Simulation summary

With PBEsol+D3(BJ), we obtain for trigonal Ga4Se3S (P3m1) ([1-100] axis strained by +2%, remaining dimensions unchanged) an electron effective mass m* of 0.11 m0.
Calculations on tetragonal TiBrCl (P4/nmm) with GGA-PBE (remark: doubtful) yield an electron effective mass m* of 1.14 m0.
Calculations on rhombohedral SbScSe2Te (R3m) with PBE+D3(BJ) yield an electron effective mass m* of 0.54 m0.
Calculations on monoclinic Al3As2PO12 (C2) (+1.6% uniaxial deformation along [001]) with GLLB-SC yield an electron effective mass m* of 0.75 m0.
With GGA-PBE, we obtain for orthorhombic GeZrO3 (Pnma) an electron effective mass m* of 1.30 m0.
With GGA-PBE, we obtain for tetragonal SiGe5N8 (I-4) (-1% equibiaxial strain in (001)) an electron effective mass m* of 0.24 m0.
With LAK, we obtain for monoclinic Mg3CdZn2O6 (Cm) (-2% equibiaxial strain in (001)) an electron effective mass m* of 0.30 m0.
Calculations on rhombohedral InAlO3 (R3c) with GGA-PBE yield an electron effective mass m* of 0.27 m0.
Calculations on orthorhombic LiCH3S3 (Pna21) with r2SCAN+D3(BJ) (remark: doubtful) yield an electron effective mass m* of 6.13 m0.
Calculations on rhombohedral Zn2HfSiO6 (R3) (under 4 GPa) with r²SCAN yield an electron effective mass m* of 0.38 m0.
Calculations on rhombohedral In2Ga5P7 (R3m) (-0.75% equibiaxial strain in (0001)) with GGA-PBE yield an electron effective mass m* of 0.09 m0.
Calculations on orthorhombic Rb6Cl5Br (Cmmm) with GGA-PBE yield an electron effective mass m* of 0.35 m0.
Calculations on In2SeS (Pnma) with r2SCAN+rVV10 yield an electron effective mass m* of 0.15 m0.
Calculations on tetragonal SrPbTi2O6 (I-42m) with GGA-PBEsol (remark: doubtful) yield an electron effective mass m* of 0.62 m0.
With GGA-PBE, we obtain for rhombohedral NaLiTaVO6 (R3) (+1.2% equibiaxial strain in (11-20)) (remark: doubtful) an electron effective mass m* of 2.05 m0.
Calculations on trigonal Zn3SeTe2 (P3m1) with PBE+D3(BJ) yield an electron effective mass m* of 0.09 m0.
Calculations on monoclinic PbGeSiO6 (P2) with GGA-PBEsol yield an electron effective mass m* of 0.75 m0.
Calculations on orthorhombic GaBO2S (Ima2) (applied [010]–[001] shear of +2.4%) with GGA-PBE yield an electron effective mass m* of 0.36 m0.
With GGA-PBE, we obtain for orthorhombic Ga2YN3 (Immm) an electron effective mass m* of 0.11 m0.
Calculations on clinopyroxene MgGeO3 (C2/c) (+1.5% uniaxial strain along [001]) with GGA-PBE yield an electron effective mass m* of 0.35 m0.
Calculations on rhombohedral Cd2TiSnO6 (R3) (+2% equibiaxial strain in (0001)) with GGA-PBEsol yield an electron effective mass m* of 0.32 m0.
With revTPSS, we obtain for trigonal PbMgSeTe (P3m1) an electron effective mass m* of 0.43 m0.
Calculations on a 2D sheet of Mo4Se7S with PW91 yield an electron effective mass m* of 0.66 m0.
Calculations on 4H-SiC (P63mc) with r²SCAN yield an electron effective mass m* of 0.35 m0. When it is measured, the electron mass is 0.4 m_e (4H, per valley with 3 valleys, used for Richardson constant on (0001)).
With GGA-PBEsol, we obtain for monoclinic Sc2AlN3 (Cm) an electron effective mass m* of 0.57 m0.
Calculations on cubic ZrSiO4 (F-43m) with SCAN yield an electron effective mass m* of 0.66 m0.
Calculations on CdSnO3 (R32) (+0.75% uniaxial strain along [1-100]) with GGA-PBEsol yield an electron effective mass m* of 0.15 m0.
Calculations on monoclinic Ta3BiN4O4 (Cm) with rSCAN (remark: doubtful) yield an electron effective mass m* of 2.16 m0.
With LDA, we obtain for trigonal MgCdZn4O6 (P3m1) (+1.5% uniaxial deformation along [1-100]) (remark: doubtful: the gap is so narrow that the bands may be inverted) an electron effective mass m* of 0.13 m0.
Calculations on SiSn (R3m) with GGA-PBE (remark: doubtful: the gap is so narrow that the bands may be inverted) yield an electron effective mass m* of 0.12 m0.
With r²SCAN, we obtain for monoclinic TiSn2PtSe8 (C2/m) (remark: doubtful: the gap is so narrow that the bands may be inverted) an electron effective mass m* of 0.31 m0.
Calculations on monoclinic MgZnO2 (Pm) (applied [001]–[010] shear of +2.25%) with GLLB-SC yield an electron effective mass m* of 0.34 m0.